{"formula": "gaseous ZrCl4(CO)⁺", "case": "doublet, cation of: carbonyltetrachlorozirconium", "xc": "ωB97X-D3(BJ)", "largest Cl–Zr–Cl bond angle [°]": 123}
{"formula": "gaseous ZrCl4(AsH3)", "case": "name: (arsine)tetrachlorozirconium", "xc": "ωB97X-D3(BJ)", "largest Cl–Zr–Cl bond angle [°]": 117}
{"formula": "gaseous Zr(CF3)Cl3⁻", "case": "doublet, anion of: trichloro(trifluoromethyl)zirconium", "xc": "ωB97X-D3(BJ)", "largest Cl–Zr–Cl bond angle [°]": 130}
{"formula": "gaseous ZrCl4(C2H4)", "case": "name: tetrachloro(ethylene)zirconium", "xc": "ωB97X-D3(BJ)", "largest Cl–Zr–Cl bond angle [°]": 118}
{"formula": "gaseous Zr(vinyl)Cl3⁻", "case": "doublet, anion of: trichloro(vinyl)zirconium", "xc": "ωB97X-D3(BJ)", "largest Cl–Zr–Cl bond angle [°]": 128}